First-principles data

Crystal, System, Method, Remark, Result
Co diffusion along the coincidence interface of Cu(111) with N-terminated wurtzite AlN(000-1), "matched at 13:9 surface cells, rotated by 13.9°, AlN strained by -2.2% and -2.2%", RPBE, the same calculation in r2SCAN missed its lab check; an idealized interface; may depend on the cell's width; the cell's two interfaces act on each other across the thin layer, migration barrier of the Co interstitial or interstitialcy (along [-101]) 0.68 eV; migration barrier of the Co interstitial or interstitialcy (along [1-21]) 0.68 eV
Co diffusion along the [1-100] symmetric tilt boundary with a (11-23) boundary plane in hcp Ru, -, PBEsol, the same calculation in r2SCAN missed its lab check; may depend on the cell's width, migration barrier of the Co interstitial or interstitialcy (along [11-2-2]) 1.55 eV